First-principles data

We ran r2SCAN+rVV10 on Ag3Sn2GeTe6 (No. 12) and found that its formation energy is -0.15 eV per atom.
When RhPd2Au (R-3m) is calculated with r2SCAN, the formation energy is 0.03 eV per atom.
We ran r2SCAN on MgIn2Sn3 (No. 65) and found that its formation energy is 0.06 eV per atom.
When Pd5Cu3 (No. 69) is calculated with r2SCAN, the formation energy is -0.07 eV per atom.